Computed values

| compound | symmetry | system | theory | remark | result | lab value |
|---|---|---|---|---|---|---|
| IrPd2NiGe2 | P4/nmm | In substituting for Pd (9-fold site), 12.5% In | PBEsol | - | lattice parameter a 3.798 Å; length of lattice vector c 12.27 Å; d_avg (doped site to nearest atom) 2.595 Å; ΔV/V (per-atom volumes) 2.452 % | - |
| SnO2 (tin dioxide) | P3221 | - | PBEsol | - | lattice parameter a 5.227 Å; length of lattice vector c 6.258 Å; calculated density 5.071 g/cm^3; mean nearest-neighbor separation 1.957 Å; shortest interatomic distance d_min 1.957 Å | SnO2 (tetragonal, P42/mnm): density 6950 kg/m³ (293 K) |
| HfSiO4 (hafnium silicate) | F-43m | - | PBEsol | - | lattice parameter a 8.246 Å | - |
| CaN2 | I4/mmm | C substituting for N, 25% C | r2SCAN | - | lattice parameter a 3.653 Å; length of lattice vector c 6.021 Å; d_avg (doped site to nearest atom) 1.217 Å; ΔV/V (per-atom volumes) 5.123 % | - |
| Ga3P2As | P3m1 | - | r2SCAN | - | lattice parameter a 3.905 Å; length of lattice vector c 9.568 Å | - |
| Ru2Rh3NiAl6 | Pmmm | - | PBE | - | lattice parameter a 3.034 Å; b-axis length 4.184 Å; length of lattice vector c 12.59 Å; calculated density 7.602 g/cm^3; mean nearest-neighbor separation 2.555 Å; Ru–neighbour distance averaged over the 8 closest atoms 2.586 Å | - |
| ordered Zr0.5Ti0.5N | R-3m | substitutional Hf on the Zr site, 1 in every 7 substituted | PBEsol | - | lattice parameter a 3.107 Å; length of lattice vector c 15.13 Å; average distance from the dopant site to its 6 nearest neighbors 2.213 Å; ΔV/V (per-atom volumes) -0.240 % | - |
| CsSrCl3 (cesium strontium chloride) | P1 | - | PBE | - | lattice parameter a 5.713 Å; b-axis length 5.713 Å; length of lattice vector c 5.713 Å; calculated density 2.911 g/cm^3; mean nearest-neighbor separation 3.073 Å; Cl–neighbour distance averaged over the 2 closest atoms 2.857 Å | - |
| K4OI2 | I4/mmm | - | PBE | - | lattice parameter a 5.332 Å; length of lattice vector c 17.65 Å; calculated density 2.820 g/cm^3; mean nearest-neighbor separation 2.910 Å; shortest interatomic distance d_min 2.590 Å | - |
| In2GaAlO6 | P-6m2 | Cd substituting for In, 1 in 6 | PBEsol | - | lattice parameter a 3.297 Å; length of lattice vector c 11.98 Å; average distance from the dopant site to its 6 nearest neighbors 2.261 Å; ΔV/V (per-atom volumes) 0.638 % | - |
| GeSSe | Cc | substitutional Sb on the Se site, 8.33% Sb doping | PBEsol | - | lattice parameter a 7.954 Å; b-axis length 7.984 Å; length of lattice vector c 6.069 Å; average distance from the dopant site to its 2 nearest neighbors 2.646 Å; ΔV/V (per-atom volumes) -0.222 % | - |
| CsI | Fm-3m | Se substituting for I, 1 in 16 | PBEsol | - | lattice parameter a 7.622 Å; average distance from the dopant site to its 6 nearest neighbors 3.728 Å; ΔV/V (per-atom volumes) -0.924 % | - |
| Ca2Pb3Sn3 | P-4m2 | substitutional Y on the Ca site (next to 4 Pb and 8 Sn), 12.5% Y doping | PBEsol | - | lattice parameter a 4.779 Å; length of lattice vector c 9.527 Å; average distance from the dopant site to its 12 nearest neighbors 3.350 Å; ΔV/V (per-atom volumes) -0.554 % | - |
| TaNb2MoAs8 | Cm | substitutional Al on the As site (next to 3 Nb and 2 Ta), 4.17% Al doping | PBEsol | - | lattice parameter a 13.57 Å; b-axis length 3.341 Å; length of lattice vector c 9.310 Å; average distance from the dopant site to its 5 nearest neighbors 2.800 Å; ΔV/V (per-atom volumes) 0.080 % | - |
| delta′-niobium nitride | P63/mmc | substitutional Zr on the Nb site, 1 in every 18 substituted | PBE | - | lattice parameter a 2.993 Å; length of lattice vector c 5.560 Å; average distance from the dopant site to its 6 nearest neighbors 2.259 Å; ΔV/V (per-atom volumes) 0.631 % | - |
| GaAlS3 | P-1 | Se substituting for S (next to 3 Al and 1 Ga), 1 in 18 | PBE | doubtful: the cells may differ in a second way, such as a distortion that only some of them made, so their differences needn't come from the stated change | lattice parameter a 3.647 Å; b-axis length 7.060 Å; length of lattice vector c 8.007 Å; ΔV/V (per-atom volumes) 1.031 % | - |
| ZrN (zirconium nitride) | P63/mmc | substitutional P on the N site, 25% P doping | PBE | - | lattice parameter a 3.272 Å; length of lattice vector c 6.056 Å; average distance from the dopant site to its 6 nearest neighbors 2.604 Å; ΔV/V (per-atom volumes) 11.28 % | - |
| Ga2Al2AsSb3 | Pm | - | PBEsol | - | lattice parameter a 6.985 Å; b-axis length 4.247 Å; length of lattice vector c 7.344 Å; calculated density 4.829 g/cm^3; mean nearest-neighbor separation 2.556 Å; ∠(a, c) of the conventional cell 90.04 degrees | - |
| SbPO4 (antimony phosphate) | P21/m | substitutional Ge on the P site, 1 in every 4 substituted | PBE+D3(BJ) | - | lattice parameter a 4.748 Å; b-axis length 6.862 Å; length of lattice vector c 5.057 Å; average distance from the dopant site to its 4 nearest neighbors 1.770 Å; ΔV/V (per-atom volumes) 0.562 % | - |
| Ag5Pb2O6 | P-31m | substitutional Al on the Pb site, 16.7% Al doping | PBE | - | lattice parameter a 5.937 Å; length of lattice vector c 6.452 Å; average distance from the dopant site to its 6 nearest neighbors 1.983 Å; ΔV/V (per-atom volumes) -4.645 % | - |
| ordered Si0.5Ge0.5 | Imm2 | substitutional Bi on the Ge site, doped at 1 in 16, biaxially strained by -1.2% in the (110) plane | PBE | - | lattice parameter a 3.921 Å; b-axis length 4.057 Å; length of lattice vector c 5.545 Å; average distance from the dopant site to its 4 nearest neighbors 2.662 Å; ΔV/V (per-atom volumes) 1.671 % | - |
| HfSnO4 | Pmn21 | - | PBEsol | - | lattice parameter a 3.207 Å; b-axis length 9.606 Å; length of lattice vector c 4.806 Å; calculated density 8.101 g/cm^3; mean nearest-neighbor separation 2.071 Å; Sn–neighbour distance averaged over the 6 closest atoms 2.072 Å | - |
| LaNiBN | P4/nmm | - | LDA | - | lattice parameter a 3.700 Å; length of lattice vector c 7.231 Å | a = 3.727 Å (tetragonal) |
| PbMoO4 (lead molybdate) | C2/c | - | PBEsol | - | lattice parameter a 7.678 Å; b-axis length 11.96 Å; length of lattice vector c 5.429 Å | - |
| Sn3Ge4Si5 | P3m1 | substitutional Ga on the Ge site (site 4 of 4), 1 in every 12 substituted | LDA | - | lattice parameter a 4.033 Å; length of lattice vector c 20.18 Å; ΔV/V (per-atom volumes) -0.225 % | - |
| CdZn2Te3 | Cm | - | PBE | - | lattice parameter a 16.61 Å; b-axis length 4.462 Å; length of lattice vector c 10.68 Å | - |
| WCu5 | P6322 | substitutional Nb on the W site, 25% Nb doping | PBEsol | - | lattice parameter a 4.464 Å; length of lattice vector c 8.551 Å; average distance from the dopant site to its 12 nearest neighbors 2.609 Å; ΔV/V (per-atom volumes) 0.694 % | - |
| Sn4S7Se | R3m | - | PBE | - | lattice parameter a 7.522 Å; length of lattice vector c 18.20 Å | - |
| VS2 (vanadium disulfide) | P63/mmc | - | PBE+D3(BJ) | - | lattice parameter a 3.136 Å; length of lattice vector c 11.55 Å; calculated density 3.885 g/cm^3; mean nearest-neighbor separation 2.338 Å; average interlayer spacing 5.774 Å | - |
| CuAu-type In0.5Ga0.5As | - | substitutional S on the As site, 1 in every 16 substituted | PBE | - | lattice parameter a 4.223 Å; length of lattice vector c 5.994 Å; average distance from the dopant site to its 4 nearest neighbors 2.610 Å; ΔV/V (per-atom volumes) 0.326 % | - |
| hcp La | P63/mmc | - | PBEsol | - | lattice parameter a 3.668 Å; length of lattice vector c 5.966 Å; calculated density 6.637 g/cm^3; mean nearest-neighbor separation 3.658 Å; shortest interatomic distance d_min 3.658 Å | La (hexagonal close packed, P63/mmc): density 6.145 g/cm³ (298 K) |
| GaAl3As3Bi | R3m | - | r2SCAN | - | lattice parameter a 4.127 Å; length of lattice vector c 40.60 Å; calculated density 4.861 g/cm^3; mean nearest-neighbor separation 2.489 Å; shortest interatomic distance d_min 2.457 Å | - |